{"compound": "ScOBr", "system": "sheet", "method": "LDA", "ionisation energy [eV]": 7.51}
{"compound": "Ca2 Ra1 Sb2(10-11) slab", "space_group": "P-3m1, #164", "system": "11.9 Å film", "method": "HISS+SOC", "ionisation energy [eV]": 3.78}
{"compound": "Nb1 O4 V1(001) slab", "space_group": "C2/m, #12", "system": "12.5 Å film", "method": "r²SCAN", "ionisation energy [eV]": 4.33}
{"compound": "S6 Sn2 Ti1", "system": "sheet", "method": "TM", "ionisation energy [eV]": 6.83}
{"compound": "Cd1 I2", "system": "Hg substitutional on Cd (Hg_Cd) in a sheet, 1 in 16", "method": "HSE", "ionisation energy [eV]": 6.98}
{"compound": "Mg2 O3 Sr1(100) slab", "space_group": "Immm, #71", "system": "10.0 Å film", "method": "HSE", "ionisation energy [eV]": 5.37}
{"compound": "In2PAs", "space_group": "Pmc21", "system": "(010) surface, 21.9 Å film", "method": "GGA-PBEsol", "ionisation energy [eV]": 4.88}
{"compound": "Li2 Na2 Pb1 Sb2(0001) slab", "space_group": "R-3m, #166", "system": "8.4 Å film", "method": "GGA-PBEsol", "ionisation energy [eV]": 2.62}
{"compound": "As3 B2 In2 Sb1(010) slab", "space_group": "Cm, #8", "system": "9.3 Å film", "method": "GGA-PBEsol", "ionisation energy [eV]": 4.67}
{"compound": "RbMgAgTe2", "system": "(100) film, about 9 Å thick, with Se for the outermost Te", "method": "N12-SX", "ionisation energy [eV]": 4.26}
{"compound": "Lu1 O3 Sc1(100) slab", "space_group": "Pnma, #62", "system": "8.4 Å film", "method": "HSE", "ionisation energy [eV]": 6.75}
{"compound": "HgI2", "system": "sheet", "method": "GGA-PBEsol", "ionisation energy [eV]": 6.36}
{"compound": "In2 P2 Sr1(11-20) slab", "space_group": "R-3m, #166", "system": "4.1 Å film", "method": "WC", "ionisation energy [eV]": 3.62}
{"compound": "Al1 O6 Ta1 Ti1(100) slab", "space_group": "P4_2nm, #102", "system": "4.6 Å film", "method": "AM05", "ionisation energy [eV]": 7.75}
{"compound": "CsBF4", "space_group": "Pnma", "system": "(010) surface, 8.7 Å film", "method": "r2SCAN+D3(BJ)-ATM+SOC", "ionisation energy [eV]": 8.73}
{"compound": "ordered Sb2Se1.5Te1.5", "system": "sheet", "method": "TPSS", "remark": "doubtful", "ionisation energy [eV]": 5.22}
{"compound": "ordered Mg0.5Cd0.5S(100) slab", "space_group": "Pna2_1, #33", "system": "7.1 Å film", "method": "SCAN", "ionisation energy [eV]": 6.53}
{"compound": "Cs1 O1(110) slab", "space_group": "Cmce, #64", "system": "10.6 Å film", "method": "HSE", "ionisation energy [eV]": 2.67}
{"compound": "RbKZn2P2", "space_group": "P-3m1", "system": "(11-20) surface, 6.1 Å film", "method": "GGA-PBEsol", "ionisation energy [eV]": 3.90}
{"compound": "YWN3", "space_group": "Ama2", "system": "(010) surface, 21.7 Å film", "method": "vdW-DF-C09", "ionisation energy [eV]": 4.67}
{"compound": "ZrS3", "system": "sheet", "method": "SCAN", "ionisation energy [eV]": 6.32}
{"compound": "Fr2RbLuF6", "space_group": "Fm-3m", "system": "(110) surface, 6.8 Å film", "method": "r2SCAN+D3(BJ)-ATM", "ionisation energy [eV]": 6.33}
{"compound": "Ag1 P2 S6 V1", "space_group": "P2/c, #13", "system": "sheet, 1 layer", "method": "optB88-vdW", "remark": "not the ground state", "ionisation energy [eV]": 5.61}
{"compound": "Ca5 Mg1 S6(010) slab", "space_group": "C2/m, #12", "system": "17.7 Å film", "method": "r²SCAN", "ionisation energy [eV]": 4.54}